ordered AlP0.6As0.4 (space group Imm2); PET-OMat-S (machine-learned potential); volume per atom 21.9 Å3/atom
thallous oxide (Tl2O), neutral missing O atom (v_O) in a sheet, calculated in a cell of 36 atoms; LDA; workfunction 4.09 eV
Ga2Al2CaO7 (space group P-1); PBE; volume per atom 13.4 Å3/atom
Ga3In3AsP5 (space group Cm); r²SCAN; harmonic mean of the directional hole effective masses 0.188 m0
ordered Cs0.5Li0.5Br (space group P4/nmm); PBEsol; volume per atom 32.2 Å3/atom
VLi7As4 (space group C2/c), substitutional Ge on the As site (Ge_As) (site 2 of 2), 1 out of 8; PBEsol (remark: doubtful); M_tot per cell 0.412 Bohr magnetons; maximum atom-resolved spin moment 0.042 Bohr magnetons
Al2NP (space group P3m1), substitutional Si on the Al site (Si_Al) (4-fold site), ε_biaxial = -2%, strain plane (0001) in the ordered-cell basis, doping level 1/18; PBEsol; a 3.390 angstrom; lattice parameter c 5.822 angstrom; mean shortest interatomic distance from the doping site 1.804 angstrom; relative change in mean atomic volume 0.040 %
GeSi9 (space group I-4), neutral Si-on-Ge antisite, 40-atom cell; PBEsol; theoretical largest E_g near the Fermi energy 0.470 eV; theoretical energy gap between occupied and unoccupied states 0.470 eV
ordered In0.4Ga0.6N (space group Cm); PBEsol (remark: doubtful: it relaxed to a cell whose proportions differ from the given one's by over 8%); theoretical energy gap between occupied and unoccupied states 0.177 eV
ordered Mg0.5Zn0.5I2 (space group P2/m); LDA; maximum phonon frequency at Γ (simulation cell) 267.5 cm-1
ordered Hf0.75Zr0.25 (space group Pmm2), neutral Hf-on-Zr antisite (Hf_Zr), 32-atom cell, Hf-rich growth conditions; MACE-MPA-0 (machine-learned potential); E_f 0.00 eV
mercuric telluride (HgTe) (space group F-43m), (110) facet, t_film = 9.4 Å; PBE; EA 4.33 eV; vs measured: HgTe (F-43m): electron affinity 5.5 eV
TaCo2Cu (space group P3m1), (11-20) surface, 5.3 Å film; PBEsol; workfunction 4.49 eV
Al12SbP3As8 (space group Cm); PBE; theoretical bandgap energy 1.36 eV
GeBi2Te4 (space group R-3m), atomically thin sheet, 2L; vdW-DF-cx; valence band maximum below the vacuum level 5.06 eV
InGa3Al2N6 (space group P3m1), neutral N vacancy (site 4 of 6), 36-atom cell; PBEsol; maximum atom-resolved spin moment 0.048 Bohr magnetons
Sr2AsH (space group P4/mmm), neutral missing Sr atom (v_Sr), calculated in a cell of 32 atoms; PBE; electronic density of states near the Fermi level (within about 0.4 eV) 0.190 states/eV per atom
Ge7C (space group C2/m), neutral native C interstitial (C_i), 32-atom cell, C-rich growth conditions; PBEsol; E_f 2.78 eV
wurtzite beryllia (space group P6_3mc), (10-10) facet, t_film = 4.7 Å; HSE06@PBE; theoretical bandgap energy 7.06 eV; vs measured: bulk BeO (P63mc): band gap 10.6 eV
In3AlP2As2 (space group Pm); PET-OMat-S+D3(BJ) (machine-learned potential); excess enthalpy over a mechanical mixture of R3m In2PAs and R3m Al2PAs 21.58 meV atom⁻¹
Ti2NO (space group R-3m), (11-20) facet, t_film = 4.5 Å; PBEsol; theoretical bandgap energy 0.00 eV
antimony sulfide (Sb2S3), substitutional Ti on the Sb site (Ti_Sb) (3-fold site) in a sheet, 1 out of 12; PBEsol; workfunction 4.83 eV
La2CCl (space group R-3m); PBEsol; electronic density of states near the Fermi level (within about 0.2 eV) 0.387 states/eV per atom; Fermi velocity averaged over the Fermi surface 4.990 10⁵ m/s
Mg2Cd2CaZnO6 (space group Cm); r²SCAN; average nearest-neighbor distance around Zn (CN = 4) 2.011 angstrom; average nearest-neighbor distance around Ca (CN = 4) 2.203 angstrom